DFT results

* the aqueous cleavage of the Si-H bond of Si-H at a corner of a ten-atom cage cut from silicon and capped with H, as on a (111) face (a cluster model of silicon) by HF2⁻ with NH4⁺, 3 further explicit waters, etchant at 1 mol/L, its parts already together, direct path with no adduct: ωB97M-V/SMD//B3LYP-D4 (remark: this method missed its lab check) electronic energy of the reactant complex relative to the isolated reactants -20.8 kJ mol⁻¹, electronic energy of the transition state relative to the separated reactants (Si-F forms, Si-H breaks and H transfer) 79.3 kJ/mol, electronic energy ΔE of the product complex referenced to the free reactants -42.1 kJ mol⁻¹
* amorphous InZnO_x (In/Zn = 1/5), O atom (bonded to 1 In and 3 Zn at 1.91 to 2.22 Å) (the higher in coupling of 2 such), undefected host, quenched structure no. 4: r2SCAN (remark: such values missed their lab check; a learned potential made the glass) ¹⁷O quadrupole coupling C_Q (eQV_zz/h) 3.69 MHz, EFG tensor asymmetry 0.32